Simulation summary

Formula; Symmetry; Case; Functional; Remark; Result
YCoBN; P4/nmm; -; PBEsol; -; "λ × mean-squared phonon energy 227 meV²; ω_log 34.3 meV"
K2Ca2NF3; R-3m; -; r2SCAN; -; E_f -2.58 eV per atom
CuBSe2; P-4m2, #115; temperature: 300, carriers: holes, doping: 19; AMSET in r2SCAN with spin-orbit coupling; -; "hole mobility at 300 K (AMSET) 341 cm²/(V s); Seebeck coefficient calculated with AMSET at 300 K and a hole concentration of 10¹⁹ cm⁻³ 233 μV K⁻¹"
Cs2MgH4; I4/mmm; -; r2SCAN+rVV10; -; "crystal density 3.69 g cm⁻³; decomposition energy (negative if stable) -1 meV per atom; cohesive energy per atom 2.18 eV per atom"
LaCo2NiB2; Cmmm, #65; -; r2SCAN; -; mean atomic volume 11.5 Å³ per atom
KScO2; R-3m; -; the Bethe-Salpeter equation (on r2SCAN's bands); -; "lowest singlet exciton binding energy from the Bethe–Salpeter equation 0.917 eV; splitting between the lowest singlet and the lowest bright exciton 0.000 meV; splitting between the lowest singlet and the first non-dark singlet 0.000 meV; first bright exciton's total oscillator strength 1.73 per nm³; oscillator strength f of the lowest-energy bright exciton, maximized over light polarization 2.6 per nm³; exciton singlet–triplet splitting 176.5 meV"
Pt3HgTl2; P6/mmm, #191; -; phonons alone in PBEsol, at 300 K; -; electron MFP at 300 K 11.2 nm
LiBi2; Fm-3m, #225; -; r2SCAN+rVV10; -; net spin moment 0.00 μ_B/atom
NaLuTi2O6; R3, #146; -; HSE06; -; "calculated Eg^dir 5.38 eV; crystal density 5.56 g cm⁻³; decomposition energy (negative if stable) 4 meV per atom"
rubidium tin trichloride (RbSnCl3); Cmcm, #63; -; r2SCAN+rVV10 with independent particles and HSE06's gap, where absorption reaches 1 per μm; by direct transitions alone, 0.27 eV above the indirect gap; optical absorption edge taken at α = 1 μm⁻¹ 3.36 eV
TlGe3TeI5; P3m1; -; HSE06 with spin-orbit coupling; -; "Rashba parameter at the valence band maximum (HSE06) 1.03 eV Å; overall proportion of CBM spin polarization along one axis from HSE06 50 %; difference between the minimum direct gap and the fundamental gap (HSE06+SOC) 0.05 eV; overall uniaxial spin fraction at the valence band maximum in HSE06 50 %; valley splitting at the valence band maximum (HSE06) 0.000 meV"
AuZnAl; F-43m, #216; -; r2SCAN; -; "crystal density 8.85 g cm⁻³; decomposition energy (negative if stable) 30 meV per atom; cohesive energy per atom 3.14 eV per atom; electronic density of states at the Fermi level N(EF) 0.33 per eV per atom"
cadmium orthosilicate (Cd2SiO4); I-42m, #121; -; DD-r2SCANH with spin-orbit coupling; -; calculated band gap 5.06 eV
Ni3PtBe4; Im-3m, #229; -; r2SCAN; the magnetic order is undecided; "maximum local moment m_max 0.12 Bohr magnetons; saturation magnetization 0.05 T; magnitude of the spin polarization at the Fermi level 6 %; E(lowest non-FM order) − E(FM) 0.7 meV per magnetic atom"
Th2BeAl2Ge; Imm2; -; r2SCAN; -; mean atomic volume 21.5 Å³ per atom
MgZr2S3; P-3m1, #164; -; r2SCAN; -; "solar absorptance of a flat surface 48 %; plasmonic FOM (−Re ε/Im ε) at 633 nm 0.00; reflectivity at 633 nm 49 %; daylight transmittance at a film thickness of 10 nm 47 %; reflectance difference between polarizations at 633 nm 16 points; ratio of the two largest principal plasma energies (smaller/larger) 1"
ZrVO3(PO4); R-3, #148; -; r2SCAN; -; static dielectric constant ε0 12.3
AlWO4; C2/m, #12; -; DD-r2SCANH with spin-orbit coupling; -; excess of the smallest direct bandgap over the fundamental bandgap at the DD-r2SCANH level 0.04 eV
ThRuSn; Pnma; -; r2SCAN; -; "crystal density 10.96 g cm⁻³; decomposition energy (negative if stable) 90 meV per atom; cohesive energy per atom 5.75 eV per atom; electronic density of states at the Fermi level N(EF) 0.35 per eV per atom"
AgBi(CO3)2; R-3; -; r2SCAN; -; "crystal density 5.54 g cm⁻³; decomposition energy (negative if stable) 28 meV per atom; cohesive energy per atom 4.97 eV per atom"
GaGe2Te; R3m, #160; temperature: 300, doping: 20; a constant relaxation time in r2SCAN; -; "Seebeck coefficient at 300 K and an electron concentration of 10²⁰ cm⁻³ in the constant relaxation time approximation -69 μV K⁻¹; S (p-type, 10²⁰ cm⁻³, 300 K, constant τ) 55 μV K⁻¹"
ZnCN2; I-42d; -; r2SCAN+rVV10; -; "crystal density 3.42 g cm⁻³; decomposition energy (negative if stable) -121 meV per atom; cohesive energy per atom 4.91 eV per atom"
RePtB; P-6m2; -; LDA; -; "TD-DFT optical penetration depth δp at λ = 30.4 nm 16.3 nm; TD-DFT optical penetration depth δp at λ = 58.4 nm 4.4 nm; TDDFT reflectance at 30.4 nm 1.14 %; TDDFT reflectance at 58.4 nm 36.0 %"
Ca2ZnSi3; Imm2, #44; -; PBEsol; -; "ω_log 17.9 meV; intrinsic London penetration depth 60 nm; clean-limit coherence length 1345 nm; λ × mean-squared phonon energy 235 meV²"